1. hexagonal neodymium(III) phosphate in P6222, #180, (11-20) facet: r2SCAN surface energy 0.76 J/m2
2. orthorhombic copper ruthenium oxide CuRuO4 in Cmmm, #65, (1 1 1) facet: r2SCAN surface energy 0.86 J/m2